Simulation summary

We ran r2SCAN on HSE06 geometries on substitutional Cr on the Si site (Cr$_{Si}$) in beta-Si$_3$N$_4$ [P6$_3$/m] (charge +1, spin 1/2, about Cs symmetry, nucleus: N with 2 Si at 1.76 Å and 1 Cr at 1.79 Å, 1.79 Å from the atom with the most spin) and found that its ¹⁴N NQCC is -1.63 MHz and its net spin within the atom's Voronoi cell is 0.040 electrons.
When a N self-interstitial (N$_{i}$) in w-AlN (charge +2, spin 1/2, about C1 symmetry, nucleus: N with 4 Al at 1.82 to 1.91 Å, 2.84 Å from the atom with the most spin) is calculated with r2SCAN on HSE06 geometries (remark: the sign means little, as η is near 1), the ¹⁴N NQCC is 0.35 MHz.
When a vacancy of Ga next to interstitial F in wurtzite GaN [P63mc] (charge -1, spin 1/2, about C1 symmetry, nucleus: N with 3 Ga at 1.91 to 1.93 Å, with the most spin) is calculated with r2SCAN on HSE06 geometries, the ¹⁴N NQCC is 3.50 MHz and the net spin within the atom's Voronoi cell is 0.784 electrons.
When the H-vacancy pair (H$_{i}$–V$_{N}$) in sinoite (Si$_2$N$_2$O) (charge -1, spin 1/2, about C1 symmetry, nucleus: N with 3 Si at 1.71 to 1.78 Å, 3.21 Å from the atom with the most spin) is calculated with r2SCAN on HSE06 geometries (remark: this charge is never the stable one), the ¹⁴N NQCC is -2.10 MHz and the net spin within the atom's Voronoi cell is 0.056 electrons.